DFT results

missing nitrogen atom with 2 added fluorine atoms near the interface of SiO2 with the polar faces of GaN, 1.3 Å into the GaN from interface 1, the Ga face, (0001), of GaN against SiO2 by r2SCAN (remark: one site in one model; one charge is only metastable; the same calculation in HSE06 missed its lab check) -> transition level above valence band of GaN (+1/0) 2.50 eV
O vacancy with added H near the Al2O3/GaN(0001) interface, 2.7 Å into the amorphous Al2O3 from interface 1, the Ga face, (0001), of GaN against Al2O3 by HSE06 (remark: one site in one model; a metastable level; includes a wider rearrangement of the stack; this method missed its lab check) -> transition level above valence band of GaN (0/-1) 2.77 eV